Computed values

Compound & Symmetry & Case & Theory & Remark & Result \\
\hline
H$_{2}$CuSeO$_{5}$ & P$\bar{1}$ & S$_{O}$ defect (site 5 of 5), site fraction 1/20 & SCAN+rVV10 & doubtful: it includes the strain energy of another functional's geometry & substitution energy E$_{sub}$ 2.27 eV \\
La2AuGe & Fm-3m & (110) surface, 10.5 Å film & WC & - & work function φ 2.41 eV \\
Ti3Nb3Rh4Cu4Al2 & Fmm2 & - & r²SCAN & - & mean interatomic distance between niobium and its 4 nearest neighbouring atoms 2.636 angstrom \\
Y-Sn-Bi compound Y$_{8}$Sn$_{5}$Bi & I$\bar{4}$ & - & HSE06 & - & D(E) averaged from about 0.4 eV below to about 0.4 eV above E$_{F}$ 0.605 states/eV per atom \\
In3AlN3P & P3m1 & (11-20) surface, 8.9 Å film & MS-PBEl & - & EA 4.30 eV \\
Zr-Ni-Cu-Al compound ZrNiCuAl & F$\bar{4}$3m & (110) facet, slab thickness = 4.3 Å & HSE06 & - & calculated minimum direct band gap 0.517 eV \\
Y$_{4}$Ni$_{6}$TlInGe$_{8}$ & I$\bar{4}$2m & - & LDA & - & D(E) averaged from about 0.4 eV below to about 0.4 eV above E$_{F}$ 0.390 states/eV per atom \\
V-Pd-Cu compound V$_{3}$PdCu & I4mm & Va$_{Pd}^{0}$ defect, supercell of 25 atoms & PBEsol & - & D(E) averaged from about 0.4 eV below to about 0.4 eV above E$_{F}$ 0.921 states/eV per atom \\
Ag$_{3}$PS$_{4}$ & Pmn2$_{1}$ & C$_{P}$ defect, site fraction 1/4 & MACE-MPA-0 (machine-learned potential) & - & substitution energy E$_{sub}$ 2.72 eV \\
iron sulfide (Fe$_{3}$S) & I$\bar{4}$ & - & r²SCAN & - & net magnetization 1.73 μB/atom \\
zinc chromium oxide (Zn$_{2}$Cr$_{3}$O$_{8}$) & C2/m & (100) facet, slab thickness = 14.2 Å & r²SCAN & - & D(E) averaged from about 0.2 eV below to about 0.2 eV above E$_{F}$ 0.155 states/eV per atom; spin polarization ratio near the Fermi energy 100 %; maximum atom-resolved spin moment 1.971 μ_B \\
Ca-Y-Ag compound CaY$_{2}$Ag$_{6}$ & P6/mmm & - & r2SCAN+SOC & - & D(E) averaged from about 0.2 eV below to about 0.2 eV above E$_{F}$ 0.585 states/eV per atom \\